First-principles data

- UPtIn in P-62m: r2SCAN Drude plasma energy ħΩ_p 1.39 eV, Fermi-surface rms average of vF 1.61 ×10⁵ m/s, ρλ 45.5 ×10⁻¹⁶ Ω m², lowest Drude plasma frequency 1.17 eV, maximum plasma frequency 1.49 eV, best-axis ρλ 39.1 ×10⁻¹⁶ Ω m²
- Gd3Mg2Au3Al in Amm2: r2SCAN Drude plasma energy ħΩ_p 2.40 eV, Fermi-surface rms average of vF 2.80 ×10⁵ m/s, ρλ 27.7 ×10⁻¹⁶ Ω m², lowest Drude plasma frequency 1.98 eV, maximum plasma frequency 3.02 eV, best-axis ρλ 19.1 ×10⁻¹⁶ Ω m²
- La2TiRh3As4 in P-4m2: r2SCAN Drude plasma energy ħΩ_p 2.67 eV, Fermi-surface rms average of vF 4.32 ×10⁵ m/s, ρλ 36.5 ×10⁻¹⁶ Ω m², lowest Drude plasma frequency 0.69 eV, maximum plasma frequency 3.23 eV, best-axis ρλ 25.8 ×10⁻¹⁶ Ω m²
- AgMgSn2Se4 in P2/m: r2SCAN Drude plasma energy ħΩ_p 3.01 eV, Fermi-surface rms average of vF 6.76 ×10⁵ m/s, ρλ 37.8 ×10⁻¹⁶ Ω m², lowest Drude plasma frequency 2.68 eV, maximum plasma frequency 3.27 eV, best-axis ρλ 33.7 ×10⁻¹⁶ Ω m²